Computed values

HSE06-D3(BJ)//r²SCAN+rVV10 run on clean (01-12) surface of Cr2O3, reaction Cr(CH3COO)3* + 3 H* (on O) → Cr vacancy holding 3 H + Cr(CH3COO)3(g) at a top Cr atom (originally bonded to 5 O), 1.32 nm^2 surface supercell (remark: not checked against measurements; a state may be metastable; the last uptake includes an O atom's return to its site) finished: desorption energy of the etching product = 5.99 eV
r²SCAN+rVV10 run on non-crystalline ZrF4, reaction Zr* + 4 F* + 4 C2H6(g) → Zr vacancy + Zr(C2H5)4(g) + 4 HF(g) at a top Zr atom (originally bonded to 6 F), 1.39 nm^2 surface supercell (remark: this method missed its lab check on which materials etch; one site of one small amorphous model) finished: overall reaction energy per atom removed = 13.27 eV
DD-r²SCAN run on theta-Al2O3, Al vacancy, 4-fold O-coordinated Al site, mean distance 1.77 Å, total magnetic moment 3 μB for q = 0 and 2 μB for q = -1 (remark: the spin is unsure) finished: ΔQ in the one-dimensional configuration coordinate diagram (0/-1) = 1.78 amu^½ Å, max. atomic displacement, 0/-1 = 0.20 Å
r²SCAN+rVV10 run on Si0.5Ge0.5(100) bearing OH at the Si end and H at the Ge end of each dimer, zigzagging along the dimer row, band of the bend of GeH bonded to Ge and two Si (2 modes per cell) at the reacting site before the step O-H* + MoO2Cl2 → O-MoO2Cl* + HCl, supercell cross-section 1.2 nm² (remark: one random arrangement of the alloy) finished: minimum harmonic wavenumber among the band's modes = 546 1/cm, ν̃_harm of the band's highest-wavenumber component = 568 1/cm
HSE06-D3(BJ)//r²SCAN+rVV10 run on H-terminated Si(100)-(2×1) (one H per dimer atom), etch step I2(g) → I (held as an anion, near the surface but with no covalent bond to it) + I (on a further Si), with the surface's Si-Si parted, and Si-H formed (the first reaction of I2 near the Si-Si back bond of (*Si)SiI3; once the site has reacted with 2 HI), supercell cross-section 1.18 nm² (remark: its k-points omit Γ, so the gap may be too wide; the saddle covers only part of the step) finished: calculated energy gap Eg of the thin slab with its surface states at the transition state = 1.67 eV
r²SCAN on HSE06 geometries run on wurtzite AlN (P63mc, no. 186), Al-site Au, charge +1, spin 3/2, about C3v symmetry, nucleus: Al with 4 N at 1.87 to 1.91 Å, 3.15 Å from the atom with the most spin, mean of 3 alike finished: e²qQ/h of ²⁷Al = 5.01 MHz, net spin within the atom's Voronoi cell = 0.004 electrons
HSE06 on r²SCAN geometries run on non-crystalline In–Ga–Zn oxide with [In]:[Ga]:[Zn] = 5:1:6, O atom (bonded to 1 In, 1 Ga and 2 Zn; 2.51 Å from the defect) at interstitial H (charge -1; as H on metal; nearest metals In at 1.8 Å, Ga at 2.2 Å, Zn at 2.6 Å, Zn at 2.7 Å and Ga at 2.9 Å) (remark: such values missed their lab check; a learned potential made the glass; usually not the lowest form at this charge; the sign means little, as η is near 1) finished: nuclear quadrupole coupling constant C_Q of ¹⁷O = 1.51 MHz
rev-vdW-DF2 run on reaction Al(CH3)2* + CuCl* → Al(CH3)2Cl* + Cu* on Al/Cu-terminated θ-CuAl2(101) (remark: this method puts whole depositions too far uphill) finished: energy change of the surface reaction, each species adsorbed on its own = -0.27 eV
hybrid DFT (HSE06) run on MgZnO2 (Pmc21), Pt on Zn's site, an ordered alloy, with the pure elements as reservoirs (remark: a hybrid suits this metal reservoir poorly; not checked against measurements) finished: formation energy E_f of the defect with charge -2 for a Fermi level at the top of the valence band = 12.00 eV
r²SCAN molecular dynamics run on MoS2, recoil event initiated on the molybdenum sublattice, 2H, 6-fold S-coordinated PKA, 150 atoms, T = 0 K, r2SCAN+rVV10 lattice constants, PKA direction [-1 0.52 0.48 0.11] at 36° to a bond, impact parameter 0.9 Å on the Mo atom 3.0 Å ahead (remark: not checked against measurements; run without spin, though a magnetic state lies lower) finished: total formation energy of the relaxed defects left by a recoil of 32.6 eV = 8.67 eV
DD-PBE0 on HSE06 geometries run on β-Ga2O3 (C2/m, no. 12), Zn–Zr complex (Zn_{Ga}–Zr_{Ga}), S = 1/2 center of charge +1 and roughly C1 symmetry, on one Ga site coordinated by 4 O at 1.84 Å on average and another by 6 O at 2.00 Å on average finished: combined contribution of all gallium atoms to the net spin magnetisation = -0.02 electrons, combined contribution of all oxygen atoms to the net spin magnetisation = 1.02 electrons, combined contribution of all zinc atoms to the net spin magnetisation = 0.00 electrons, combined contribution of all zirconium atoms to the net spin magnetisation = 0.00 electrons
DD-r²SCAN run on HfO2 (Pca21, no. 29), Hf-site W, net magnetization 1 μB (q = -5), 0 μB (q = -6) (remark: one charge is never the lowest (negative U); the same atoms are lower as another defect; an unsure charge correction; such barriers missed their lab check, and real ones can be far lower) finished: classical barrier to electron trapping by the defect in charge state -5, from configuration-coordinate curves = 0.18 eV, Marcus electron-capture barrier, q = -5 = 0.08 eV
rev-vdW-DF2 run on subsurface F_i in WSi2(112) (tetragonal, Si termination), 8 F adatoms per cell (9.7 nm⁻²), the most weakly bound one moved to its preferred site between 2.15 and 4.3 Å deep while the rest remain adsorbed (remark: this method missed its lab check on pure metals; metastable, as a structure with a displaced host atom lies lower; reference state: metastable, as a structure with another adatom moved lies lower) finished: relative energy vs. surface F = 4.78 eV
HSE06 on r²SCAN+rVV10 geometries run on bilayer of H-MoSTe (Te-Mo-S from the bottom) on H-MoSTe (S-Mo-Te from the bottom) in AbA BaB stacking, stacking written from the bottom layer up, anion sites capitalized (remark: not checked against measurements) finished: Ev(Γ) vs. top-surface vacuum level = -6.301 eV, fraction of the VBM probability density in layer 1 from the bottom = 50 %, fraction of the VBM probability density in layer 2 from the bottom = 50 %, conduction band minimum at 0.59 of the way along Γ–K relative to the top vacuum level = -4.957 eV, layer-projected weight of the conduction band minimum (CBM) on layer 1 from the bottom = 50 %, layer-projected weight of the conduction band minimum (CBM) on layer 2 from the bottom = 50 %
DFT (r2SCAN) run on amorphous In-Zn oxide (In:Zn = 1:1), In atom (neighbours O at 2.05, 2.13 and 2.21 Å; nearest metal Zn at 2.95 Å; 2.86 Å from the defect) with the most spin in its sphere at an O vacancy holding one H (charge 0; as H on metal; the missing O was bonded to 2 In and 1 Zn; nearest metals Zn at 1.9 Å, In at 2.1 Å, In at 2.9 Å, In at 3.2 Å and In at 3.4 Å) (remark: not checked against measurements; a learned potential made the glass; it may ionize in a larger cell; this method's Ga and In couplings were 30 to 70% too small in two measured radicals; the isotropic part lacks core polarization; this form is never the stable one in HSE06) finished: Fermi contact term for ¹¹⁵In = 7072 MHz, ¹¹⁵In HFCC (smallest-magnitude principal component) = 6984 MHz, intermediate-magnitude principal value of the ¹¹⁵In hyperfine tensor = 6986 MHz, principal ¹¹⁵In hyperfine coupling constant of greatest magnitude = 7246 MHz
B2GP-PLYP-D3(BJ)//ωB97X-D3(BJ) run on gas-phase dissociative ionization e⁻ + Si(OMe)3(Me-amd) → Si(OMe)3 + Me-amd⁺ (rearranged) + 2 e⁻, Me-amd: N,N'-dimethylacetamidinato (remark: not checked against measurements) finished: thermochemical threshold at 0 K = 12.59 eV
PBE0-D3(BJ)/SMD//B3LYP-D4 with 12 explicit outer waters run on the aqueous equilibrium [Sc(HSO4)(H2O)6]²⁺ ⇌ [Sc(SO4)(H2O)5]⁺ + H2O + H⁺, ligand, in any protonation state: sulfate (remark: the same calculation in ωB97M-V/SMD missed its lab check; the method's mean absolute error on like measurements is 2.2 log units) finished: pKa value at 25 °C = -5.6
rev-vdW-DF2 run on the reaction MoCl4(g) + 2 BH3(g) → Mo(s) + 2 BHCl2(g) + 2 H2(g) (remark: this method missed its lab check, putting depositions too far uphill) finished: ΔEel for the reaction = -3.10 eV, reaction Gibbs energy at 200 °C with all gaseous species at partial pressures of 1 bar = -3.57 eV, reaction Gibbs energy at 300 °C with all gaseous species at partial pressures of 1 bar = -3.65 eV, reaction Gibbs energy at 400 °C with all gaseous species at partial pressures of 1 bar = -3.73 eV
DD-PBE0 on HSE06 geometries run on HfSiO4 (I41/amd, no. 141), Si–Y complex (Si_{Hf}–Y_{Hf}), defect charge -2, electron spin 1/2, point symmetry ~C1 finished: combined contribution of all hafnium atoms to the net spin magnetisation = 0.01 electrons, combined contribution of all oxygen atoms to the net spin magnetisation = 0.34 electrons, combined contribution of all silicon atoms to the net spin magnetisation = 0.65 electrons, combined contribution of all yttrium atoms to the net spin magnetisation = 0.00 electrons
CCSD(T)//ωB97X-D3(BJ) run on the gas-phase dissociative electron attachment e⁻ + InMe3(SMe2) → InMe3⁻ + Me2S (remark: not checked against measurements) finished: thermochemical threshold at 0 K = 0.30 eV
LAK with a full core hole on r²SCAN geometries run on amorphous In2O3 (a-In2O3), O atom (of a hydroxyl; neighbours In at 2.14 Å (which has 5 O), In at 2.27 Å (6 O), In at 2.42 Å (6 O); H at 1.015 Å; 1.02 Å from the defect) at interstitial H (charge +1; as a hydroxyl; nearest metals In at 2.5 Å, In at 2.6 Å, In at 2.7 Å, In at 2.8 Å and In at 2.9 Å) (remark: such values missed their lab check; a learned potential made the glass) finished: O K-edge XAS onset shift vs. the same atom in the defect-free structure = 1.97 eV, centre-of-gravity shift of the O K-edge absorption spectrum with respect to the same atom in the defect-free cell = 1.28 eV
HSE06 on r²SCAN geometries run on C (Fd-3m, no. 227), Li interstitial at the Lomer dislocation, Burgers vector 1/2⟨110⟩, line along ⟨110⟩, glide plane (001), core structure: 5/7 ring, one defect per 10.1 Å of line (remark: the same calculation in r2SCAN missed its lab check in Si; the crystal between the cell's cores is strongly sheared) finished: segregation energy to the dislocation with EF at VBM + 0.03 eV, sign chosen so that positive means attraction = 3.31 eV, segregation energy to the dislocation with EF at VBM + 4.49 eV, sign chosen so that positive means attraction = 6.80 eV
r²SCAN with half a core hole run on non-crystalline In–Ga–Zn oxide with [In]:[Ga]:[Zn] = 2:3:1, O atom (neighbours Ga at 1.87 Å (which has 4 O), Ga at 1.93 Å (4 O), Ga at 1.94 Å (5 O); 2.69 Å from the defect) at an O vacancy (charge +2; the missing O was bonded to 1 In, 2 Ga and 1 Zn; nearest metals Zn at 2.2 Å, Ga at 2.3 Å, Ga at 2.3 Å, In at 2.5 Å and Ga at 3.3 Å) (remark: such values missed their lab check; a learned potential made the glass; includes a lasting rearrangement of the glass) finished: O K-edge XAS onset shift vs. the same atom in the defect-free structure = -0.75 eV, centre-of-gravity shift of the O K-edge absorption spectrum with respect to the same atom in the defect-free cell = -0.32 eV
PBEsol on HSE06 geometries run on monoclinic ZrO2 (P21/c, no. 14), Sc–Y complex (Sc_{Zr}–Y_{Zr}), charge -1, spin 1/2, about C1 symmetry, nucleus: Zr with 7 O at 2.06 to 2.29 Å, 4.88 Å from the atom with the most spin (remark: this charge is never the stable one) finished: quadrupole interaction constant eQV_zz/h for zirconium-91 = -22.6 MHz, net spin within the atom's Voronoi cell = 0.000 electrons
r²SCAN on r²SCAN+rVV10 geometries run on non-crystalline InGaZnO4, reaction In-O + H2S → In-SH + H-O of one molecule with one In-O bond, one representative bond of length 2.19 Å between the attacked In (bound to 6 O) and the departing O (bound to 4 In, at 108°, 112° and 139° to the bond) (remark: the same calculation in r2SCAN+rVV10 missed its lab check on reaction energies; a learned potential made the glass; other bonds change too; the search is unsure in glasses with a metal; the attacked bond doesn't fully break) finished: ΔEr with respect to the isolated gas molecule and the empty glass host (exothermic if < 0) = 2.57 eV
HISS run on interstitial O defect in the near-interface region of model 3 of the SiO2/Si(001) stack, 2.4 Å deep into amorphous SiO2 (interface 1), Q = 0 bonded to 2 Si, Q = -2 bonded to 2 Si, Fermi level at the Si valence band maximum, with respect to O2 molecules (remark: one site in one model; its depth differs with its charge; not checked against measurements) finished: formation energy (q = -2) = 3.24 eV
LAK ΔSCF on r²SCAN geometries run on Ga-Zn-O in the amorphous phase (Ga:Zn at. ratio 1:1), O atom (of a hydroxyl; neighbours Zn at 1.89 Å (which has 4 O), Zn at 1.98 Å (4 O); H at 0.970 Å; 0.97 Å from the defect) at interstitial H (charge -1; as a hydroxyl; nearest metals Zn at 2.4 Å, Zn at 2.4 Å, Zn at 2.6 Å, Zn at 2.7 Å and Zn at 3.2 Å) (remark: a learned potential made the glass; metals trap two of the electrons; includes a lasting rearrangement of the glass; without the cell's charged background, about 0.2 eV higher per unit of positive charge) finished: ΔEB(O 1s) with respect to the pristine-film O average = 0.84 eV
hybrid DFT (HSE06) run on interstitial O near the interface of amorphous HfO2 on amorphous In2O3, 5.0 Å into the amorphous In2O3 from interface 2, bonded to 2 In + 1 O at charge +2, bonded to 3 In at charge -2 (remark: one site in one model; the glass itself may hold the carrier; includes a wider rearrangement of the stack; the defect moves or rebonds away from this site; not converged with the cell's size; its depth differs with its charge; this method missed its lab check) finished: +2/0 trap level above the valence band edge of amorphous In2O3 = 1.40 eV, EC − Et (+2/0, a-In2O3) = 0.64 eV, +2/0 trap level above the valence band edge of amorphous HfO2 = 1.48 eV, EC − Et (+2/0, a-HfO2) = 4.08 eV
RPBE run on Co segregant at the N-terminated Mo(110)/TiN(111) coincidence interface, A = 0.98 nm² per solute, coincidence lattice of 14:13 surface meshes, azimuthal rotation 0.8°, TiN strained by 0.2% and -2.7% (remark: the same calculation in r2SCAN missed its lab check; an idealized interface, with no sites tried inside the TiN; the fracture surfaces are metastable) finished: Δ(2γ_int) per solute atom in the Rice-Wang model, solute on the TiN fracture surface (negative = embrittling) = -0.85 eV
rev-vdW-DF2 run on the reaction HI* → H* + I* on Rh(111) precovered with 7.0 Cl per nm², 1.01 nm² cell (remark: this method missed its lab check on clean surfaces' barriers; any barrier to entering the layer is left out) finished: Ea,app (from the gas-phase reactant) = -0.17 eV
DFT (r2SCAN) run on Ta2C (P-3m1, no. 164), Cl interstitial, another low-energy site, Cl takes the site of one C and kicks it out, Cl with 6 Ta neighbors and 0.01 Å from the nearest ideal C site, host C off-lattice finished: smallest ħω of the three localized Cl modes in a rigid host lattice = 46 meV, second-lowest of the three local vibrational mode energies of Cl (host atoms fixed) = 48 meV, highest vibrational mode energy ħω of Cl (host atoms fixed) = 49 meV
DD-r²SCAN run on alpha-GaN, Ta interstitial, total magnetic moment 1 μB for q = +2 and 0 μB for q = +1, metastable configuration at q = +2 (remark: the same atoms are lower as another defect; such values missed their lab check) finished: relaxation energy in charge state +2, from the equilibrium geometry of charge state +1 = 0.79 eV, electron–phonon coupling strength (Huang–Rhys factor) in charge state +2, from the geometry of charge state +1 = 40, effective phonon energy ħΩ in charge state +2, along the +2/+1 configuration coordinate = 17 meV, relaxation energy in charge state +1, from the equilibrium geometry of charge state +2 = 0.82 eV, electron–phonon coupling strength (Huang–Rhys factor) in charge state +1, from the geometry of charge state +2 = 40, effective phonon energy ħΩ in charge state +1, along the +2/+1 configuration coordinate = 18 meV